## tetragonal PtLaMg (P4/nmm)
r²SCAN results
average DOS within approximately ±0.2 eV of the Fermi level: 0.638 states/eV per atom
direction-averaged Drude plasma frequency: 4.078 eV
intraband plasma energy for polarisation parallel to the basal plane: 4.593 eV
c-axis Drude plasma frequency: 2.776 eV
direction-averaged resistivity scaling figure of merit (ρ_0λ): 15.27 10⁻¹⁶ Ω m²
basal-plane resistivity scaling figure of merit (ρ_0λ): 12.23 10⁻¹⁶ Ω m²

## RhCu2 (Fd-3m)
MS2 results
average DOS within approximately ±0.2 eV of the Fermi level: 0.888 states/eV per atom
spin polarisation near the Fermi level: -55.76 %
highest spin moment of any atom: 0.562 μB

## trigonal Ag₂RbFrTe₂ (P-3m1)
GGA-PBEsol results
hole effective mass (harmonic mean over directions): 0.104 m_e
shear modulus (VRH average): 15.12 GPa
VRH Young's modulus: 38.23 GPa
elastic modulus C11: 67.49 GPa
elastic modulus C12: 30.96 GPa

## orthorhombic Ga₃PSb₂ (Pmm2)
GGA-PBEsol results
formation energy per atom: -0.17 eV/atom

## trigonal Sn₃NbS₈ (P-3m1), under an applied pressure of 0.5 GPa
HSE06+D3(BJ) results
remark: without LO-TO splitting
maximum zone-center phonon frequency (no LO-TO splitting): 359 cm^-1

## orthorhombic W₂MoZr₃Si₃ (Amm2)
HSE results
volume per atom: 16.6 Å³ per atom

## rhombohedral Al₄In₄NAs₇ (R3m)
HSE results
volume per atom: 23.8 Å³ per atom

## trigonal PtHfSe₃Te (P3m1), +0.75% equibiaxial strain in (0001)
rVV10 results
remark: without LO-TO splitting
maximum zone-center phonon frequency (no LO-TO splitting): 198 cm^-1

## trigonal Ti₂VSiC₄ (P3m1)
GGA-PBEsol results
bulk elastic modulus: 192 GPa

## monoclinic AlGa₃AsSb₃ (Cm)
r²SCAN results
lowest zone-center optical phonon frequency (negative if imaginary): 50.99 cm^-1

## orthorhombic Hf₂GeSiO₈ (Cmm2)
HSE results
calculated min. direct gap: 4.684 eV

## monoclinic Y₂SrF₈ (C2/m), uniaxial strain ε = -0.5% along [001]
rev-vdW-DF2 results
volume per atom: 13.4 Å³ per atom

## tetragonal SnCs₂Cl₄I₂ (I4/mmm)
GGA-PBEsol results
bulk elastic modulus: 11 GPa

## orthorhombic Sc₄Sb₃S (Cmmm)
LDA results
volume per atom: 21.9 Å³ per atom

## monoclinic ZnCd₂MgSO₃ (Pm)
HSE12s results
volume per atom: 15.7 Å³ per atom

## orthorhombic HgSiTe (Pmmn), lattice fixed to that of HgSiSe
LDA results
average DOS within approximately ±0.2 eV of the Fermi level: 0.396 states/eV per atom